Formula  Symmetry  System  Functional  Remark  Result
α-cristobalite SiO₂(101) surface with 4.9 single silanol groups per nm²  -  band of the symmetric Si-H stretch of SiH2 bonded to I and O (one mode per cell) at the reacting site before the step O-SiH2I* + H2O → O-SiH2(OH)* + HI (earlier: SiH2I2 binds at O-H and loses I as HI), in-plane cell area of 1.6 nm²  PBEsol  such values missed their lab check in r2SCAN+rVV10  harmonic wavenumber 2186 cm-1
NiSi₂P₃  Imm2, No. 44  r2SCAN-relaxed structure, a < c < b  HSE06  -  ballistic conductance per area (across the (111) plane) 0.243 ×10¹⁵ S/m²
the reaction CH2CNHCH* → CH2CNHC* + H* on Ru(0001)  -  -  harmonic transition-state theory on RPBE//rev-vdW-DF2  -  log10 of the forward rate constant in s⁻¹ (200 °C) 8.5; log10 of the forward rate constant in s⁻¹ (300 °C) 9.3; log10 of the forward rate constant in s⁻¹ (400 °C) 9.9; log10 of the backward rate constant in s⁻¹ (300 °C, per site at unit coverages) 6.8
cation-codoped polar orthorhombic Hf₀.₅Zr₀.₅O₂ containing Al (12.5% of cation sites) and Ta (12.5% of cation sites)  -  σ = 0, Hf₁₂Zr₁₂Al₄Ta₄O₆₄ SQS (one configuration), homogeneous P reversal through Pbcm, O anions traversing the metal planes  r2SCAN+rVV10  not checked against measurements  switching barrier 151.3 meV per formula unit; energy of the reversed state relative to the start, with the dopants left in place 3.2 meV per formula unit; spontaneous polarization (half the charge switched along c) 83.3 μC/cm²
gas-phase dissociative electron attachment e⁻ + Zr(MeCp) → Zr⁻ + MeCp  -  -  PBE0-D3(BJ)//ωB97X-D3(BJ)  not checked against measurements; a ground state's spin is unsure; an atom's spin-orbit lowering may be too small  thermochemical threshold energy at 0 K 3.75 eV
orthorhombic (Pca2_1) Hf₀.₅Zr₀.₅O₂(111) ferroelectric capacitor with N-terminated WN(0001) electrodes at zero bias  -  single-domain ordered-alloy film of 6 cation layers, abrupt interfaces, NiAs-type WN coherently strained to the film, cubic fluorite as the polarization reference  PBEsol with a finer k-mesh on r2SCAN+rVV10 geometries  the same calculation in r2SCAN+rVV10 missed its lab check; an electrode reconstructed; includes any change in the interface's bonding  change in the electron barrier on polarization switching (pointing away from the electrode minus toward it) -0.51 eV
(OH + H)/Si(100)-(2×1) with one pair on every dimer and all pairs oriented alike along the row  -  band of the scissor of CH2 bonded to C and N (mixed with the antisymmetric deformation of CH3 bonded to C; antisymmetric deformation of CH3 bonded to N; 2 modes per cell) at the reacting site after the step O-H* + Hf(NEtMe)4 → O-Hf(NEtMe)3* + HNEtMe, in-plane cell area of 1.2 nm²  PBEsol  not checked against measurements; the product may have lower forms  infrared intensity (per cell, field normal to the surface) 0.3 km/mol
the reaction Mo((CH3)3CN)2Cl2* → Mo(CH3C(CH2)(CH3)N)((CH3)3CN)Cl2* + H* on Mo(110) precovered with 6.8 N per nm²  -  1.75 nm² cell  optB88-vdW//rev-vdW-DF2  the same calculation in rev-vdW-DF2 missed its lab check on clean surfaces' barriers; the surface itself rearranges; the layer rearranges into a higher form than its reference, and a lower one may exist  reverse activation barrier from the separately adsorbed products 1.29 eV; energy of the transition state relative to the gas-phase reactant -2.28 eV
bare (0001) face of alpha-phase Al₂O₃  -  reaction Al* + TiF4(g) → [1 Ti in Al's place, with 1 F adsorbed]* + AlF3(g) at a top Al atom (originally bonded to 3 O), surface area of 1.37 nm² per cell  ωB97M-V//r2SCAN+rVV10  not checked against measurements  reaction energy of the conversion -0.61 eV
Mn at the coincidence interface of Cu(111) with W(110)  -  one solute atom per 1.11 nm², matched at 10:8 surface cells, rotated by 5.3°, W strained by -0.3% and -2.3%  r²SCAN  this method missed its lab check; an idealized interface, with no sites tried inside the W; the conductor would break within itself first  Rice-Wang change in the work of separation per solute atom (negative if embrittling) (solute on the W fracture surface) 0.05 eV; change in the work of separation per area (solute on the W fracture surface) 0.01 J/m²
gas-phase reaction AlCl2(NiPr2) → AlCl2(NHiPr) + propene  -  -  CCSD(T)//PBE0-D3(BJ)  not checked against measurements  reaction enthalpy at 298 K 59.1 kJ/mol
a-InGaZnO (In:Ga:Zn = 1:3:2)  -  O atom (bonded to 1 In and 2 Ga; 2.98 Å from the defect) at interstitial H (charge +1; as a hydroxyl; nearest metals Zn at 2.5 Å, In at 2.5 Å, Ga at 2.5 Å, Zn at 2.6 Å and In at 2.7 Å)  LAK on r2SCAN geometries  such values missed their lab check; a learned potential made the glass  quadrupole coupling C_Q of ¹⁷O 5.02 MHz